DFT results

Task: estimate the PBEsol ΔSCF on r2SCAN+rVV10 geometries result for a surface In atom (bonded to 5 O; 1.5 Å below the adsorbate-free surface's top heavy atom) beside the adsorbed product of the step O-InMe2* + H2O2 → O-InMe(OMe)* + H2O (earlier: InMe3 binds at O-H and loses Me as CH4) on hydroxylated (111) surface of bixbyite-type In₂O₃ with a bridging OH coverage of 3.4 nm⁻² (surface coverage 0.56 nm⁻²) (remark: its lab check passed, but had no case like this; its calibration, in a metal, may not carry over; the product may have lower forms).
Answer: binding energy Eb of the indium 3d5/2 level with respect to the vacuum level of the surface without adsorbates (calibrated to one measured line) 448.67 eV